First-principles data

rev-vdW-DF2 gives the CH₃N(CH)CH₃/Rh(111) adsorption system a shortest bond from adsorbate C to surface Rh of 2.04 Å, a shortest bond from adsorbate N to surface Rh of 2.14 Å and a longest C-N bond length within the adsorbate of 1.48 Å.